Computed values

According to MACE-MPA-0 (machine-learned potential), Hf1 O6 Sn1 Sr2 (#225) has a formation energy per atom of -2.95 eV atom⁻¹.
According to optB86b-vdW, B2 Co1 Ni3 (#42) (remark: doubtful: it includes the strain energy of another functional's geometry) has a formation energy per atom of -0.28 eV atom⁻¹.
At the RPBE level, Ga3 In1 O6 (#8) (remark: doubtful: it includes the strain energy of another functional's geometry) shows a formation energy per atom of -1.49 eV atom⁻¹.
According to r2SCAN+rVV10, Co1 Ru3 Si8 (#47) (remark: doubtful: it includes the strain energy of another functional's geometry) has a formation energy per atom of -0.34 eV atom⁻¹.
According to DFT-LDA, Hg1 Pb1 S1 Se1 (#25) has a formation energy per atom of -0.21 eV atom⁻¹.
According to GGA-PBE, Lu1 O7 Si2 Y1 (#5) (remark: doubtful: it includes the strain energy of another functional's geometry) has a formation energy per atom of -3.24 eV atom⁻¹.
At the DFT-LDA level, Mg3SSeTe (Imm2) shows a formation energy per atom of -1.18 eV atom⁻¹.
According to PET-OMAD-S (machine-learned potential), CuPt-ordered Ga2AsSb (R3m) has a formation energy per atom of -0.19 eV atom⁻¹.
According to revTPSS, Ge11 Si1 (#8) (remark: doubtful: it includes the strain energy of another functional's geometry) has a formation energy per atom of 0.01 eV atom⁻¹.
At the DFT-LDA level, monoclinic Y2O3 (remark: doubtful: it includes the strain energy of another functional's geometry) shows a formation energy per atom of -3.96 eV atom⁻¹. Experimentally, Y2O3 (Ia-3) has a formation enthalpy of -1906.7 kJ/mol.
At the SevenNet-l3i5 (machine-learned potential) level, Au3 H6 Li2 (#12) shows a formation energy per atom of 0.00 eV atom⁻¹.
At the GGA-PBEsol level, Al4 Mg1 O8 Zn1 (#216) shows a formation energy per atom of -2.85 eV atom⁻¹.
According to r2SCAN+rVV10, InB2N3 (Amm2) (remark: doubtful: it includes the strain energy of another functional's geometry) has a formation energy per atom of -0.41 eV atom⁻¹.
According to GGA-PBEsol, WC-type MoC has a formation energy per atom of -0.23 eV atom⁻¹. In the lab, MoC (P-6m2) shows a formation enthalpy of -8.4 kJ/mol (simple hexagonal, 298 K).
At the rev-vdW-DF2 level, Re1 S4 W1 (#187) shows a formation energy per atom of -0.67 eV atom⁻¹.
At the MACE-MPA-0 (machine-learned potential) level, Mo3 Ta1 (#10) shows a formation energy per atom of -0.09 eV atom⁻¹.
According to GGA-PBE, CaZrSn2Si2 (Imm2) has a formation energy per atom of -0.14 eV atom⁻¹.
At the GGA-PBE level, Na2 Nb1 O6 Ta1 (#123) shows a formation energy per atom of -2.59 eV atom⁻¹.
According to DFT-LDA, IrPdSi2 (Pmn21) (remark: doubtful: it includes the strain energy of another functional's geometry) has a formation energy per atom of -0.68 eV atom⁻¹.
At the GGA-PBE level, Ag3 In1 O2 (#67) (remark: doubtful: it includes the strain energy of another functional's geometry) shows a formation energy per atom of -0.20 eV atom⁻¹.
According to r²SCAN, Ge1 Pb1 Se1 Te1 (#123) has a formation energy per atom of -0.19 eV atom⁻¹.
At the GGA-PBE level, C2 Cu1 Ga1 O6 (#148) (remark: doubtful: it includes the strain energy of another functional's geometry) shows a formation energy per atom of -1.25 eV atom⁻¹.
At the PW91 level, Ba2 Cu1 Te3 (#174) (remark: doubtful: it includes the strain energy of another functional's geometry) shows a formation energy per atom of -0.83 eV atom⁻¹.
According to GGA-PBEsol, Hf1 Pt1 Te4 (#10) (remark: doubtful: it includes the strain energy of another functional's geometry) has a formation energy per atom of -0.47 eV atom⁻¹.